Simulation summary

| crystal | space group | system | functional | result |
|---|---|---|---|---|
| AgCrF7 (silver chromium fluoride) | Pnma, no. 62 | neutral Ag monovacancy (V_Ag), in the silver-rich limit | r²SCAN | unrelaxed formation energy E_f 4.80 eV; total magnetic moment change ΔM 1 μB |
| BaCuInF7 (barium copper indium fluoride) | C2/c, no. 15 | neutral In monovacancy (V_In), in the indium-rich limit | r²SCAN | unrelaxed formation energy E_f 12.75 eV |
| TmRh3C (thulium rhodium carbide) | Pm-3m, no. 221 | neutral Rh monovacancy (V_Rh), in the rhodium-rich limit | r²SCAN | unrelaxed formation energy E_f 1.81 eV; change in net magnetisation with 4f moments omitted 0.0 μB |
| DyRh2Si2 (dysprosium rhodium silicide) | I4/mmm, no. 139 | neutral Dy monovacancy (V_Dy), in the dysprosium-rich limit | r²SCAN | unrelaxed formation energy E_f 4.46 eV; change in net magnetisation with 4f moments omitted 0.0 μB |